Calculated properties

cupric oxide (CuO) (P4₂/mmc, tetragonal), -1.6% [100] uniaxial strain / PET-MAD-S 1.6 (machine-learned potential) / lowest optical-branch frequency at the BZ center (negative for an imaginary mode) 168.1 cm-1
ordered PbS₀.₂Te₀.₈ (R3m, rhombohedral) / HSE06 (remark: without LO-TO splitting) / highest Γ-point phonon frequency 209 cm-1
Ga₂Al₂N₃P (Pmm2, orthorhombic) / LDA / computed E_gap 0.00 eV
V-Au-Cu compound VAu₃Cu₂ (P4/mmm, tetragonal) / PET-MAD-S 1.6 (machine-learned potential) (remark: not the ground state) / polycrystalline shear modulus in the Voigt-Reuss-Hill approximation 47.18 GPa / Young's modulus E in the Hill approximation 128.1 GPa / C11 194.8 GPa / C12 124.1 GPa / C13 131.0 GPa / C33 185.3 GPa
rhodium (Rh) (P6₃/mmc, hexagonal) / MEAM (force field) / E − E_fcc 16.63 meV per atom
BeSiSb2 (I-42d) / PBEsol / C33 103.6 GPa / C44 50.44 GPa / νH 0.227 / longitudinal sound speed in the polycrystalline material 4.934 km s⁻¹ / polycrystalline shear wave velocity 2.932 km s⁻¹ / ΘD (elastic) 334.5 K
Ga₂Al₂N₃As (Pmm2, orthorhombic) / PBEsol / density of states within about 0.2 eV of the Fermi energy 0.124 states/eV per atom
zinc silicon arsenide (ZnSiAs₂) (R3m, rhombohedral), (112̄0) biaxial strain, ε = +1% / PET-MAD-S 1.6 (machine-learned potential) (remark: without LO-TO splitting) / highest Γ-point phonon frequency 443 cm-1
iron gallium sulfide Fe₂Ga₂S₅ (P3̄m1, trigonal), +2.4% [112̄0] uniaxial strain, lateral dimensions fixed / PBEsol+SOC (remark: not the ground state) / density of states within about 0.2 eV of the Fermi energy 0.847 states/eV per atom / highest spin magnetic moment among all atomic sites 3.277 μB / magnitude of the largest atomic orbital magnetic moment 0.115 μB
copper aluminum disulfide (CuAlS₂) (P4₂/m, tetragonal) / PBEsol / ε∞ (isotropic average) 4.846 / mean long-wavelength refractive index 2.201 / ne − no 0.127; vs lab value: CuAlS2 (chalcopyrite, I-42d): refractive index 2.4
ordered AlAs₀.₄P₀.₆ (R3m, rhombohedral), (0001) biaxial strain, ε = -1.5% / r2SCAN / E_strained − E_unstrained 5.875 meV per atom / mean in-plane stress (negative in compression) -2.984 GPa
τ-manganese aluminum (P4/mmm, tetragonal), (110) biaxial strain, ε = -1.6% / r2SCAN / lowest optical-branch frequency at the BZ center (negative for an imaginary mode) 276.9 cm-1